Compound & Functional & Electronic density of states near the Fermi level (within about 0.2 eV) [states/eV per atom] & Average v$_{F}$ [10⁵ m/s] \\
\hline
rock-salt cadmium oxide & WC & 0.235 & 2.312 \\